{"formula": "pristine Ir(111)", "case": "C atom (bonded to 3 H and N) of intact adsorbed HNEtMe, adsorbed at an areal density of 0.98/nm²", "xc": "PBEsol ΔSCF on r2SCAN+rVV10 geometries", "remark": "not checked against measurements", "core-level C 1s binding-energy shift (relative to C bonded to 3 H and N in gaseous HNEtMe, after adding the adsorbate-free surface's work function) [eV]": -0.38}
{"formula": "hydroxylated α-Al₂O₃ (0001) facet with bridge-bonded OH at a surface concentration of 15.3/nm²", "case": "C atom (in a molecule with no bond to the surface; bonded to 2 O and C) of intact adsorbed tBuCOOH, adsorbed at an areal density of 0.73/nm²", "xc": "HSE06 ΔSCF on r2SCAN+rVV10 geometries", "remark": "not checked against measurements; less sure, as electrons probably drifted into a level that the hole pulls down", "core-level C 1s binding-energy shift (relative to C bonded to 2 O and C in gaseous tBuCOOH) [eV]": -1.46}
{"formula": "(101)-oriented α-cristobalite SiO₂ with a single-silanol surface concentration of 4.9 × 10¹⁴ cm⁻²", "case": "C atom (in C5CrO5; bonded to O and Cr; C-O 1.15 Å, C-Cr 1.83 Å) of the adsorbed product of the step Cr(CO)6 → Cr(CO)5* + CO, adsorbed at an areal density of 0.61/nm²", "xc": "r2SCAN ΔSCF on r2SCAN+rVV10 geometries", "remark": "not checked against measurements; the product may have lower forms; less sure, as electrons probably drifted into a level that the hole pulls down", "ΔEB(C 1s) referenced to gas-phase Cr(CO)₆ (C bonded to O and Cr) [eV]": -1.59, "final-state term of the C 1s core-level binding energy shift relative to the free Cr(CO)₆ molecule, C bonded to O and Cr [eV]": -0.64}
{"formula": "Si0.5Ge0.5(100), with OH on each dimer's Si and H on its Ge, on alternate sides of the row", "case": "C atom (bonded to 3 H and N; one of 8 alike) of intact adsorbed Hf(NMe2)4, coverage 0.82 per nm²", "xc": "PBEsol ΔSCF on r2SCAN+rVV10 geometries", "remark": "not checked against measurements; one random arrangement of the alloy; at best metastable, as a reacted form is lower", "C 1s CLS referenced to C bonded to 3 H and N in free Hf(NMe2)4, average of 8 like atoms [eV]": -0.53}
{"formula": "clean Cu₂O(111)", "case": "C atom (in C5H8N2; bonded to H, C and N; one of 2 alike) of reacted 1,3-dimethylimidazol-2-ylidene (turned into C5H8N2O (with O from the slab, with no bond to the surface)), adsorbed at an areal density of 0.81/nm²", "xc": "PBEsol ΔSCF on r2SCAN+rVV10 geometries", "remark": "not checked against measurements; another termination may be more stable; the surface is metastable, as it has a lower form; includes a rearrangement of the slab; other products may be lower; less sure, as electrons probably drifted into a level that the hole pulls down", "core-level C 1s binding-energy shift (relative to C bonded to H, C and N in gaseous IMe) [eV]": 0.41}
{"formula": "(0001) surface of β-Si₃N₄ with NH₂ and NH coverages of 6.0 and 6.0 nm⁻²", "case": "C atom (in a molecule with no bond to the surface; bonded to 3 H and C; one of 12 alike) of intact adsorbed Hf(OtBu)4, adsorbed at an areal density of 0.67/nm²", "xc": "r2SCAN ΔSCF on r2SCAN+rVV10 geometries", "remark": "not checked against measurements", "core-level C 1s binding-energy shift (relative to C bonded to 3 H and C in gaseous Hf(OtBu)4) [eV]": -0.70, "initial-state part of the C 1s shift (relative to C bonded to 3 H and C in gaseous Hf(OtBu)4) [eV]": 0.15, "final-state (screening) part of the C 1s shift (relative to C bonded to 3 H and C in gaseous Hf(OtBu)4) [eV]": -0.85}
{"formula": "BN", "sg": "F-43m, No. 216", "case": "nearest-neighbor C_B–Si_B pair, charge 0, atom: C with 3 N at 1.49 to 1.53 Å and 1 Si at 1.87 Å, part of the defect", "xc": "HSE06 ΔSCF on r2SCAN geometries", "remark": "such values missed their lab check", "C 1s core-level shift with respect to C_N in the -1 charge state [eV]": 5.95}
{"formula": "F-covered anatase TiO₂(101) surface with 5.2 nm⁻² terminal and 5.2 nm⁻² bridging F", "case": "C atom (bonded to H, N and C; one of 2 alike) of intact adsorbed pyridine, adsorbed at an areal density of 0.86/nm²", "xc": "PBEsol ΔSCF on r2SCAN+rVV10 geometries", "remark": "not checked against measurements", "C 1s binding energy shift with respect to C bonded to H, N and C in pyridine vapor [eV]": 0.67}
{"formula": "monoclinic HfO₂", "case": "nearest-neighbor C_O–Sc_Hf pair, charge +3, on the O site with 3 Hf at 2.04 to 2.14 Å, atom: C with 2 O at 1.33 to 1.36 Å, 2 Hf at 2.34 to 2.62 Å and 1 Sc at 2.39 Å, part of the defect", "xc": "PBEsol ΔSCF on r2SCAN geometries", "remark": "such values missed their lab check; less sure, as charge may have moved towards the hole", "C 1s XPS chemical shift vs. interstitial C (q = +4) [eV]": -3.05}
{"formula": "SiO₂ film on (1-100)-oriented 4H-SiC", "case": "C atom (bonded to 3 Si at 1.79 to 1.80 Å; 1.7 Å from the defect's centre; 0.4 Å into the 4H-SiC from the interface) at interstitial H (charge -1; 1.2 Å into the amorphous SiO2 from the interface) in a stack", "xc": "r2SCAN ΔSCF on HSE06 geometries", "remark": "atoms' shifts narrowly missed their lab check; one small model of the interface; its carriers may lie in a trap of the stack's own; the H stays a proton, with its electrons on the stack's own atoms", "C 1s core-level shift relative to the mean binding energy inside defect-free 4H-SiC [eV]": -2.04}
{"formula": "OH-terminated amorphous Ta₂O₅ (4.7 OH nm⁻²)", "case": "C atom (in C4H10AlO; bonded to H, O and 2 C) of the adsorbed product of the step O-H* + AlMe2(OiPr) → O-AlMe(OiPr)* + CH4, adsorbed at an areal density of 0.79/nm²", "xc": "HSE06 ΔSCF on r2SCAN+rVV10 geometries", "remark": "not checked against measurements; one small patch, and a learned potential made the glass; the surface is metastable, as it has a lower form; the product may have lower forms", "C 1s core-level shift (CLS) referenced to the C atom with H, O and 2 C neighbors in gas-phase Al(CH3)2(OiPr) [eV]": -1.08}
{"formula": "(110) surface of molybdenum with a 2×1 superstructure of oxygen in threefold hollows at half-monolayer coverage", "case": "C atom (bonded to H and 2 C; one of 3 alike) of intact adsorbed pyridine, adsorbed at an areal density of 0.89/nm²", "xc": "PBEsol ΔSCF on r2SCAN+rVV10 geometries", "remark": "not checked against measurements", "core-level C 1s binding-energy shift (relative to C bonded to H and 2 C in gaseous pyridine, a mean over 3 such atoms, after adding the adsorbate-free surface's work function) [eV]": -1.08}
{"formula": "0.25 ML O(hcp)/Ru(0001)-(2×2)", "case": "C atom (in C12H9Co2O6; bonded to O and Co, and to O and Ru of the surface) of reacted dicobalt hexacarbonyl tert-butylacetylene (split into C12H9Co2O6 (on O and Ru) and H (on Ru)), adsorbed at an areal density of 0.57/nm²", "xc": "r2SCAN ΔSCF on r2SCAN+rVV10 geometries", "remark": "not checked against measurements; other products may be lower", "core-level C 1s binding-energy shift (relative to C bonded to O and Co in gaseous CCTBA, a mean over 6 such atoms, after adding the adsorbate-free surface's work function) [eV]": -1.60, "initial-state part of the C 1s shift (relative to C bonded to O and Co in gaseous CCTBA, a mean over 6 such atoms, after adding the adsorbate-free surface's work function) [eV]": 1.05, "final-state (screening) part of the C 1s shift (relative to C bonded to O and Co in gaseous CCTBA, a mean over 6 such atoms, after adding the adsorbate-free surface's work function) [eV]": -2.65}
{"formula": "bare Cu(111)", "case": "C atom (in a molecule with no bond to the surface; bonded to 2 H, C and Si) of intact adsorbed Si(nPr)Cl3, coverage 1.14 per nm²", "xc": "RPBE ΔSCF on r2SCAN+rVV10 geometries", "remark": "not checked against measurements; at best metastable, as a reacted form is lower", "core-level C 1s binding-energy shift (relative to C bonded to 2 H, C and Si in gaseous Si(nPr)Cl3, after adding the adsorbate-free surface's work function) [eV]": -1.33}
{"formula": "bare Ge(100) in the p(2×2) buckled-dimer reconstruction", "case": "C atom (in C4H10N; bonded to 3 H and C; one of 2 alike) of the adsorbed product of the step SiH2(NEt2)2 → SiH2(NEt2)* + NEt2*, adsorbed at an areal density of 0.78/nm²", "xc": "PBEsol ΔSCF on r2SCAN+rVV10 geometries", "remark": "not checked against measurements; the product may have lower forms", "ΔEB(C 1s) versus C bonded to 3 H and C in H2Si(NEt2)2 vapour [eV]": -0.60}
{"formula": "clean NiAl(110)", "case": "C atom (in a molecule with no bond to the surface; bonded to 3 H and Pt; one of 3 alike) of intact adsorbed Pt(MeCp)Me3, adsorbed at an areal density of 1.08/nm²", "xc": "r2SCAN ΔSCF on r2SCAN+rVV10 geometries", "remark": "not checked against measurements; the hole is probably overscreened in this small cell; a charge-transfer final state, so the main line may lie higher", "C 1s XPS chemical shift vs. C bonded to 3 H and Pt in gas-phase (MeCp)PtMe3 (adsorbate-free surface work function added) [eV]": -0.39, "final-state (screening) part of the C 1s shift (relative to C bonded to 3 H and Pt in gaseous Pt(MeCp)Me3, after adding the adsorbate-free surface's work function) [eV]": -1.11}